{"formula": "amorphous In-Zn-O with In:Zn = 1:2", "case": "Zn atom (bonded to 4 O at 1.94 to 2.02 Å), defect-free, melt-quenched sample 5", "xc": "LAK on r²SCAN geometries", "remark": "such values missed their lab check; a learned potential made the glass", "quadrupole coupling C_Q of ⁶⁷Zn [MHz]": -13.7}
{"formula": "reaction dmap* → CH3N(CH3)CH2C(CH3)O* + H* on Al-terminated Ni2Al3(10-11)", "case": "dmap: 1-dimethylamino-2-propoxide", "xc": "rev-vdW-DF2", "remark": "the barrier may be too low, as DFT didn't follow the whole path", "C-H distance in the transition state (breaking bond) [Å]": 1.99, "magnitude of the transition state's imaginary frequency (rigid slab) [cm-1]": 316, "net Bader charge on the adsorbate in the transition state [e]": -1.28, "zero-point correction to the forward barrier [eV]": -0.22}
{"formula": "pre-reactive complex for the oxidative addition reaction RhCl(CO)2 + PH3 → RhH(PH2)Cl(CO)2 in the gas phase", "case": "spin multiplicity 1", "xc": "ωB97X-D3(BJ)", "P-H distance (bond that the reaction breaks) [Å]": 1.40, "P-H Mayer bond order (bond that the reaction breaks)": 0.95, "Rh-P distance (bond that the reaction forms) [Å]": 2.29, "Rh-P Mayer bond order (bond that the reaction forms)": 0.72, "Rh-H distance (bond that the reaction forms) [Å]": 3.15, "Rh-H Mayer bond order (bond that the reaction forms)": 0.00}
{"formula": "rutile GeO2", "sg": "P42/mnm, tetragonal", "case": "Ga substitutional on Ge, charge 0, spin 1/2, about Cs symmetry, nucleus: O with 3 Ge at 1.86 to 1.92 Å, 2.66 Å from the atom with the most spin, mean of 2 alike", "xc": "r²SCAN on HSE06 geometries", "quadrupole coupling eQVzz/h of ¹⁷O [MHz]": 7.22, "net spin on the atom (in its Voronoi cell) [electrons]": 0.027}
{"formula": "SnF4(001)", "case": "reaction Sn* + 4 F* + 3 HNMe2(g) → Sn vacancy + SnF(NMe2)3(g) + 3 HF(g) at a top Sn atom (originally bonded to 6 F), 1.65 nm² cell", "xc": "HSE06-D3(BJ)//r²SCAN+rVV10", "remark": "r2SCAN+rVV10 missed its lab check on which materials etch", "overall reaction energy per atom removed [eV]": 5.35}
{"formula": "MoSi2", "sg": "I4/mmm", "case": "stoichiometric crystal", "xc": "PBEsol + transition-state theory with r²SCAN vibrations", "remark": "the same calculation in r2SCAN missed its lab check on diffusion in compounds; a lower path may exist; may not be converged with the cell's size", "Arrhenius activation energy at 300 °C of the net-transport (not tracer) diffusivity of Mo (along c) [eV]": 8.45, "log10 of the net-transport (not tracer) diffusivity of Mo in cm²/s at 100 °C (along c)": -111.8, "log10 of the net-transport (not tracer) diffusivity of Mo in cm²/s at 300 °C (along c)": -72.0, "log10 of the net-transport (not tracer) diffusivity of Mo in cm²/s at 400 °C (along c)": -60.9}
{"formula": "suspended 6-cation-layer-thick TiO2 membrane cut parallel to the (101) plane of anatase (I41/amd)", "case": "2 × 1 lateral supercell, no passivation, Ca_Ti ×1 and V_O ×1 per 39 Å² cell, dopants in the outermost cation plane", "xc": "r²SCAN+rVV10", "remark": "not checked against measurements", "mean effective coordination number of Ca": 4.0, "mean bond length of Ca [Å]": 2.209, "mean Bader charge of Ca [e]": 1.60, "shortest distance from Ca to O vacancy [Å]": 1.64, "mean change in the bond vectors far from the dopants [Å]": 0.01}
{"formula": "Zn_Cu substitutional defect at the Σ5(310)[001] STGB in fcc Cu", "case": "Zn boundary coverage Γ = 1/(0.20 nm²), extension normal to the boundary at 0 K with the in-plane lattice clamped, bicrystal with 40 sites, least width 3.6 Å and 12 Å between adjacent boundaries, its length with clean boundaries defining zero strain", "xc": "r2SCAN", "distance between the Cu-Zn neighbours that the load stretches most (at the highest stress) [Å]": 3.99, "radius of the largest void, to the nearest nucleus (at the highest stress) [Å]": 2.2, "largest lateral slip between neighbouring atoms (at the highest stress) [Å]": 0.2}
{"formula": "alpha-GaN", "case": "complex formed by a Sc substitutional on Ga and an interstitial F atom, charge 0, spin 1/2, about Cs symmetry, nucleus: N with 4 Ga at 1.93 to 1.96 Å, 2.77 Å from the atom with the most spin", "xc": "r²SCAN on HSE06 geometries", "remark": "this charge is never the stable one; in a test radical the isotropic part was over 25% off the all-electron value", "isotropic ¹⁴N hyperfine coupling a [MHz]": 15.0, "axial ¹⁴N hyperfine coupling b (A∥ = a + 2b) [MHz]": 4.37}
{"formula": "chlorinated m-HfO2(-111) with 9.2 Cl/nm²", "case": "reaction Hf* + 4 Cl* + 3 iPrOH(g) → Hf vacancy + HfCl(OiPr)3(g) + 3 HCl(g) at a top Hf atom (originally bonded to 4 O and 3 Cl), periodic surface cell, 1.31 nm² in area", "xc": "RPBE//r²SCAN+rVV10", "remark": "r2SCAN+rVV10 missed its lab check on which materials etch; includes the strain of a crowded layer; may include a rearrangement of the surface", "overall reaction energy per atom removed [eV]": -1.68}
{"formula": "Si2Cl6 adsorbate on Ni/Si-terminated NiSi(111) with a preadsorbed iPr-amd density of 1.3 nm⁻²", "case": "1.54 nm² cell, iPr-amd: N,N'-diisopropylacetamidinate", "xc": "optB88-vdW//rev-vdW-DF2", "remark": "the same calculation in rev-vdW-DF2 missed its lab check on clean surfaces", "adsorption energy (negative if bound) [eV]": -0.87}
{"formula": "a-In–Ga–Zn–O with cation ratio In:Ga:Zn = 10:1:1", "case": "O atom (bonded to 3 In; to 4 In without the defect; 3.25 Å from the defect) at an O vacancy holding one H (charge -1; as H on metal; the missing O was bonded to 3 In; nearest metals In at 1.8 Å, In at 2.2 Å, In at 2.2 Å, In at 2.9 Å and In at 3.6 Å)", "xc": "r2SCAN", "remark": "not checked against measurements; a learned potential made the glass; it may ionize in a larger cell; metals trap two of the electrons, and in HSE06 such forms are almost never as stable as charge +1; without the cell's charged background, about 0.2 eV higher per unit of positive charge; with the core hole its sign may differ", "initial-state O 1s binding-energy shift (relative to its element's mean in the defect-free film) [eV]": -0.59, "initial-state O 1s binding-energy shift (relative to the same atom without the defect) [eV]": -0.33}
{"formula": "Si (Fd-3m) with Mn on 3.12% of the Si sites (1.5×10²¹ cm⁻³)", "case": "periodic array of neutral dopants, at the undoped r2SCAN lattice, no spin-orbit coupling", "xc": "LAK on r²SCAN geometries", "remark": "not checked against measurements; its carriers are neither clearly free nor bound; the valence band edge is ill-defined", "mean energy of the minority-spin Mn d level in the conduction band (above the valence band edge) [eV]": 1.97, "bottom of the minority-spin Mn d level in the conduction band (above the valence band edge) [eV]": 1.09, "top of the minority-spin Mn d level in the conduction band (above the valence band edge) [eV]": 3.41, "filling of the minority-spin Mn d level in the conduction band [%]": 0.0, "share on Mn of the minority-spin Mn d level in the conduction band [%]": 58}
{"formula": "(101)-oriented α-cristobalite SiO2 with a single-silanol surface concentration of 4.9 × 10¹⁴ cm⁻²", "case": "C atom (in a molecule with no bond to the surface; bonded to 2 H, C and P; one of 3 alike) of intact adsorbed PEt3, adsorbed at a surface density of 0.61 × 10¹⁴ per cm²", "xc": "PBEsol ΔSCF on r²SCAN+rVV10 geometries", "remark": "not checked against measurements", "core-level C 1s binding-energy shift (relative to C bonded to 2 H, C and P in gaseous PEt3) [eV]": 0.13}
{"formula": "NTa", "sg": "Fm-3m, cubic", "case": "freestanding (110) thin film (t = 0.78 nm), number of atomic layers N = 5", "xc": "PBEsol on rescaled r²SCAN geometries", "largest atomic magnetic moment [μB]": 0.12, "lowest atomic magnetic moment (negative if opposed to the largest) [μB]": 0.00, "net sum of the atomic magnetic moments (per 10-atom cell) [μB]": 0.27}
{"formula": "hydroxylated h-La2O3(0001) with 10.0 OH nm⁻²", "case": "Cl atom (bonded to La of the surface; accepting 3 H bonds from O) of reacted Cl2 (split into 2 × Cl (on La)), adsorbed at a surface density of 0.83 × 10¹⁴ per cm²", "xc": "r²SCAN on r²SCAN+rVV10 geometries", "remark": "one of several forms of this termination; the surface is metastable, as it has a lower form; other products may be lower; a little less sure, as it converged slowly", "Bader charge of Cl (with the core hole, counting its charge) [e]": 0.02, "adsorbate's gain of Bader electrons with the core hole (which overstates the charge transfer)": 0.19}
{"formula": "amorphous In-Zn-O with In:Zn = 5:1", "case": "Zn atom (bonded to 5 O; 3.38 Å from the defect) at an O vacancy holding one H (charge +1; as H on metal; the missing O was bonded to 4 In; nearest metals In at 2.0 Å, In at 2.3 Å, In at 2.5 Å, In at 2.9 Å and Zn at 3.4 Å)", "xc": "LAK on r²SCAN geometries", "remark": "such values missed their lab check; a learned potential made the glass", "quadrupole coupling C_Q of ⁶⁷Zn [MHz]": 26.0}
{"formula": "3C-GaP", "case": "complex formed by an O substitutional on P and a Zn substitutional on Ga, lowest-energy structure taken separately for each charge", "xc": "r2SCAN", "remark": "not checked against measurements", "relaxation volume (charge 0) [Å³]": -12.6, "slope of the formation energy with tensile biaxial strain in the (001) plane (charge 0) [meV/%]": 80, "slope of the formation energy with tensile strain under uniaxial stress along [110] (charge 0, minimum over orientations) [meV/%]": 14, "slope of the formation energy with tensile strain under uniaxial stress along [110] (charge 0, maximum over orientations) [meV/%]": 64}
{"formula": "CH2NH2* dissociation to CH2NH* + H* on the Ti5Si3(0001) surface exposing both Si and Ti", "xc": "rev-vdW-DF2", "remark": "this method missed its lab check; the program warned about an electronic state", "activation barrier from the adsorbed reactant [eV]": 1.26}
{"formula": "one molybdenum atom on an unsupported 1T-phase SnS2 monolayer with one sulfur vacancy on the upper side", "case": "TS for passing through the sheet", "xc": "r²SCAN+rVV10", "height above the sheet's mid-plane [Å]": 1.06, "Hirshfeld moment of Mo [μB]": 1.89}
{"formula": "gas-phase reaction of Cu(acac)2 with SiH2Cl2 to form Cu(SiHCl2)(acac) and acetylacetone (Hacac)", "case": "Hacac: acetylacetone (enol), acac: acetylacetonate", "xc": "ωB97M-V//ωB97X-D3(BJ)", "remark": "not checked against measurements", "activation enthalpy at 298 K (from separated reactants, doublet path) [kJ/mol]": 141.8}
{"formula": "gas-phase dissociation MoOCl(NEtMe) → MoOCl + NEtMe", "xc": "CCSD(T)//ωB97X-D3(BJ)", "remark": "not checked against measurements; some of this molecule's thresholds have a large triples correction; a ground state's spin is unsure", "bond dissociation energy at 0 K [eV]": 3.44}
{"formula": "interstitial H in amorphous In-Ga-Mg oxide (In:Ga:Mg = 1:1:1)", "case": "mean over O sites bonded to 2 In + 2 Mg", "xc": "r2SCAN", "remark": "a learned potential made the glass; not checked against measurements", "energy relative to the average O site (charge +1) [eV]": -0.15}
{"formula": "wurtzite AlN with 16.7% Mg and 16.7% Si on the cation sublattice", "case": "Al32Mg8Si8N48 SQS (one configuration), (0001) film strained biaxially by -2%, homogeneous +P to -P or reverse switching through the layered hexagonal structure", "xc": "r²SCAN+rVV10", "remark": "not checked against measurements", "switching barrier [meV per formula unit]": 576.9, "energy of the reversed state relative to the start, with the dopants left in place [meV per formula unit]": 0.7, "spontaneous polarization (half the charge switched along c) [μC/cm²]": 144.2}